Simulation summary

- Zr6NiGa2 (P-62m): OFR2 DOS within ~0.4 eV of E_F 1.066 states/eV per atom